{"compound": "α-cristobalite SiO2(101) slab bearing 4.9 single silanols (≡Si-OH) per square nanometer of surface", "system": "band of the Si-O stretch of OH bonded to Si (mixed with the bend of OH bonded to Si; motion of the slab's own bonds; the higher in wavenumber of 2 such; one mode per cell) at the reacting site before the step O-H* + Ir(MeCp)(chd) → O-Ir(chd)* + MeCpH (chd = 1,3-cyclohexadiene), 1.6 nm² cell", "method": "PBEsol", "average length of the stretching bonds [angstrom]": 1.641}
{"compound": "β-Si3N4(0001) with 6.0 NH2 and 6.0 NH per nm²", "system": "band of the antisymmetric C-H stretch of CH3 bonded to N (the lower in wavenumber of 2 such; 2 modes per cell) at the reacting site before the step N-Hf(NH2)(NEtMe)2* + NH3 → N-Hf(NH2)2(NEtMe)* + HNEtMe (earlier: Hf(NEtMe)4 binds at N-H and loses NEtMe as HNEtMe, then NH3 replaces the grafted group's NEtMe with NH2, releasing HNEtMe), 1.5 nm² cell", "method": "PBEsol", "average length of the stretching bonds [angstrom]": 1.114}
{"compound": "bare Mo(110)", "system": "band of the symmetric Si-C stretch of CH3 bonded to Mo and Si (one mode per cell) at the reacting site after the step SiMe3(NMe2) → SiMe3* + NMe2*, 1.1 nm² cell", "method": "PBEsol", "remark": "the product may have lower forms", "average length of the stretching bonds [angstrom]": 1.923}
{"compound": "Ir(111), with a quarter layer of O in fcc hollows (2×2)", "system": "band of the Ir-H stretch of IrH bonded to 9 Ir (one mode per cell) at the reacting site after the step Pt(MeCp)Me3 → C9H15Pt* + H* (Pt(MeCp)Me3 dissociates at a C-H bond of the ring's methyl), 1.0 nm² cell", "method": "PBEsol", "remark": "the product may have lower forms", "average length of the stretching bonds [angstrom]": 1.599}